DFT results

r2SCAN on r2SCAN+rVV10 geometries predicts that an O atom (bonded to N, and to Al of the surface) of intact adsorbed N2O on clean α-Al2O3(0001) slab (coverage 0.73 per nm²) has a Bader charge of O (ground state) of -0.48 e.
r2SCAN on r2SCAN+rVV10 geometries predicts that a surface O atom (bonded to 2 Si; 1.4 Å below the surface's top heavy atom; one of 4 alike) of α-cristobalite SiO2(101) with a surface NH2 density of 4.9 nm⁻² (remark: one of several forms of this termination; the surface is metastable, as it has a lower form) has a Bader charge of O (ground state) of -1.62 e and a Bader charge of O (with the core hole, counting its charge) of -0.89 e.
r2SCAN predicts that a Si-for-Ga substitution in IGZO (P2/m) (Ga and Zn ordered in rows, charge +1, atom: O with 1 Si at 1.67 Å, 1 Ga at 2.00 Å and 1 Zn at 2.10 Å, 1.7 Å from the defect) has a Bader charge of O (ground state) of -1.49 e and a change in the Bader charge of O (from the perfect crystal) of -0.19 e.
r2SCAN on r2SCAN+rVV10 geometries predicts that an O atom (bonded to H and C; donating an H bond to O) of intact adsorbed acetic acid on amorphous HfO2 with a surface OH density of 6.7 nm⁻² (coverage 0.84 per nm²) (remark: one small patch, and a learned potential made the glass) has a Bader charge of O (ground state) of -1.25 e, a Bader charge of O (with the core hole, counting its charge) of -0.74 e and an adsorbate's gain of Bader electrons with the core hole (which overstates the charge transfer) of 0.17.
r2SCAN gives a pair made of a C-for-O substitution and interstitial H in monoclinic zirconium oxide (P21/c) (charge -1, on the O site with 4 Zr at 2.15 to 2.27 Å, atom: O with 4 Zr at 2.11 to 2.34 Å, 2.7 Å from the defect) a Bader charge of O (ground state) of -1.36 e and a change in the Bader charge of O (from the perfect crystal) of 0.00 e.
r2SCAN gives a pair made of a C-for-O substitution and interstitial H in ordered Hf0.5Zr0.5O2 (Pc) (polar orthorhombic phase, Hf and Zr in alternate (001) planes, charge +1, on the O site with 2 Zr at 2.04 to 2.16 Å and 1 Hf at 2.13 Å) a Bader charge of O (one atom 1.8 Å from the defect's centre) of -1.20 e, a Bader charge of Zr (one atom 2.3 Å from the defect's centre) of 2.49 e, a Bader charge of O (one atom 2.4 Å from the defect's centre) of -1.33 e, a Bader charge of Hf (one atom 2.4 Å from the defect's centre) of 2.56 e, a Bader charge of O (mean over 2 atoms 2.6 Å from the defect's centre) of -1.33 e and a Bader charge of O (one atom 2.7 Å from the defect's centre) of -1.34 e.
r2SCAN on r2SCAN+rVV10 geometries gives an O atom (in ClMoO2; bonded to Mo; accepting an H bond from S; one of 2 alike) of the adsorbed product of the step S-H* + MoO2Cl2 → S-MoO2Cl* + HCl on zinc-blende ZnS(110), with one H2S for each top Zn, a third of them split into SH and H (coverage 0.82 per nm²) (remark: the surface is metastable, as it has a lower form; the product may have lower forms; less sure, as electrons probably drifted into a level that the hole pulls down) a Bader charge of O (with the core hole, counting its charge) of -0.58 e and an adsorbate's gain of Bader electrons with the core hole (which overstates the charge transfer) of 0.43.
r2SCAN gives a Sb-for-Y substitution in C-type yttrium(III) oxide (charge +2, on the Y site with 6 O at 2.28 Å) a Bader charge of O (mean over 6 atoms 2.0 Å from the defect's centre) of -1.39 e, a Bader charge of Y (mean over 6 atoms 3.5 Å from the defect's centre) of 2.20 e and a Bader charge of Y (mean over 3 atoms 4.0 Å from the defect's centre) of 2.20 e.
r2SCAN predicts that a pair made of an O-for-C substitution and an O-for-C substitution in 4H-silicon carbide (P63mc) (4H polytype, charge +2, on the C site with 4 Si at 1.88 to 1.90 Å, atom: O with 3 Si at 1.85 to 1.86 Å, part of the defect) has a Bader charge of O (ground state) of -1.66 e.
r2SCAN gives a F-for-O substitution in beta-gallia (charge +1, on the O site with 3 Ga at 1.84 to 1.94 Å, atom: O with 4 Ga at 1.90 to 2.06 Å, 2.7 Å from the defect) a Bader charge of O (ground state) of -1.30 e and a change in the Bader charge of O (from the perfect crystal) of 0.01 e.